Within PBEsol, a neutral Co-on-Nb antisite (next to 5 Al, 7 Co and 4 Nb) in NbCoAl [Amm2] (36-atom cell) is found to have a DOS near EF (about ±0.4 eV) of 0.946 states/eV per atom, a spin polarisation near the Fermi level of -2.14 %, a cell spin magnetic moment of 0.691 μ_B and a maximum spin magnetic moment on a single atom of 0.594 μ_B.

Ba₂CaMg₃ [P4/mmm] was studied in HSE06, where its DOS near EF (about ±0.4 eV) equals 0.788 states/eV per atom.

Fe substituting for Mo (site 2 of 2) in ZrWMo2S8 [P3m1] (1 in 8) was studied in HSE06, where its DOS near EF (about ±0.4 eV) equals 0.141 states/eV per atom, its spin polarisation near the Fermi level equals 38.68 %, its cell spin magnetic moment equals 2.08 μ_B and its maximum spin magnetic moment on a single atom equals 3.276 μ_B.

Within HSE06, a neutral Hf-on-Nb antisite in LaHfNbN₃ [P2₁/m] (supercell of 24 atoms) is found to have a DOS near EF (about ±0.4 eV) of 0.229 states/eV per atom.

Within r²SCAN, a neutral Ag-on-Al antisite in Ag₅Al [P4/mmm] (supercell of 24 atoms) is found to have a DOS near EF (about ±0.4 eV) of 0.284 states/eV per atom.

Hf₃Co₂Cu [P4/mmm] was studied in r²SCAN, where its DOS near EF (about ±0.4 eV) equals 0.861 states/eV per atom.

Within optPBE-vdW, Ti3Ni13 [P-6m2] is found to have a DOS near EF (about ±0.4 eV) of 1.105 states/eV per atom, a spin polarisation near the Fermi level of -13.80 % and a maximum spin magnetic moment on a single atom of 0.393 μ_B.

A neutral V vacancy (next to 1 S and 5 Se) in Mo2V2S5Se3 [Pm] (24-atom cell) was studied in HSE06+D3(BJ) (remark: doubtful: the cell, or its vacuum, may be too small for this result), where its DOS near EF (about ±0.4 eV) equals 0.250 states/eV per atom.

Hf₃Ru₄Fe [P4/mmm] was studied in OFR2, where its DOS near EF (about ±0.4 eV) equals 0.388 states/eV per atom, its spin polarisation near the Fermi level equals 7.39 % and its maximum spin magnetic moment on a single atom equals 3.201 μ_B.

Within PBEsol, MgScPdNi [F4̄3m] is found to have a DOS near EF (about ±0.4 eV) of 0.614 states/eV per atom.

A neutral La monovacancy (next to 2 In and 10 La) in La₇In [Fm3̄m] (supercell of 32 atoms) was studied in r²SCAN, where its DOS near EF (about ±0.4 eV) equals 1.388 states/eV per atom.

Within r2SCAN+SOC, a substitutional Ti impurity at the Zr site in ScZrP₂ [R3̄m] (1 of 7 replaced) is found to have a DOS near EF (about ±0.4 eV) of 0.376 states/eV per atom.

Ni7LiCu4 [Pmm2] was studied in HSE06, where its DOS near EF (about ±0.4 eV) equals 0.308 states/eV per atom, its spin polarisation near the Fermi level equals -26.54 % and its maximum spin magnetic moment on a single atom equals 0.890 μ_B.

Within PBEsol, a neutral Ti vacancy in TiV2 [Fd-3m] (24-atom cell) is found to have a DOS near EF (about ±0.4 eV) of 1.493 states/eV per atom.

A substitutional Sn impurity at the Al site (site 6 of 7) in MoAl₄ [Cm] (1 of 24 replaced) was studied in HSE06, where its DOS near EF (about ±0.4 eV) equals 0.191 states/eV per atom.

W substituting for Hf in HfMnAu4 [P4/mmm] (1 in 4) was studied in BEEF-vdW, where its DOS near EF (about ±0.4 eV) equals 0.443 states/eV per atom, its spin polarisation near the Fermi level equals 7.75 %, its cell spin magnetic moment equals 17.35 μ_B and its maximum spin magnetic moment on a single atom equals 4.019 μ_B.

Within SG4, a neutral Sn monovacancy (site 4 of 4) in Au₃Cu₅Sn₈ [P3̄m1] (supercell of 48 atoms) is found to have a DOS near EF (about ±0.4 eV) of 0.355 states/eV per atom.

Within r2SCAN+D3(BJ), ZrW₂MoSe₃S₅ [Pm] is found to have a DOS near EF (about ±0.4 eV) of 0.251 states/eV per atom and an energy of mixing ΔE_mix (reference states: ZrW₂MoS₈ and ZrW₂MoSe₈, both in space group Pmm2) of 8.050 meV per atom.

Within HSE06, Ag₄Al₃ [Cm] is found to have a DOS near EF (about ±0.4 eV) of 0.238 states/eV per atom.

A neutral Ga monovacancy (9-fold site) in SrPt₆Ga₄ [P6̄m2] (supercell of 33 atoms) was studied in optPBE-vdW, where its DOS near EF (about ±0.4 eV) equals 0.302 states/eV per atom.

Within r2SCAN+D3(BJ)-ATM, a neutral In monovacancy (site 1 of 4) in In₉Sn₂Bi [P4/mmm] (supercell of 24 atoms) is found to have a DOS near EF (about ±0.4 eV) of 0.514 states/eV per atom.

A neutral Zr-on-Fe antisite in C15 ZrFe₂ (supercell of 24 atoms) was studied in PBEsol, where its DOS near EF (about ±0.4 eV) equals 1.040 states/eV per atom, its spin polarisation near the Fermi level equals -14.57 %, its cell spin magnetic moment equals 19.05 μ_B and its maximum spin magnetic moment on a single atom equals 1.581 μ_B.

Ba substituting for Mg in MgRh2 [Fd-3m] (1 in 8) was studied in optB88-vdW, where its DOS near EF (about ±0.4 eV) equals 0.982 states/eV per atom.

A neutral Ga monovacancy in NbZn₂Ga [P4/mmm] (supercell of 32 atoms) was studied in HISS, where its DOS near EF (about ±0.4 eV) equals 0.222 states/eV per atom.